Simulation summary

r2SCAN shifted to the HSE06 gap run on PbCd2O4 (Pbam) finished: a-axis refractive index at 589 nm = 2.50, real part of the refractive index for E ∥ b at 589 nm = 2.62, refractive index nc at 589 nm = 2.62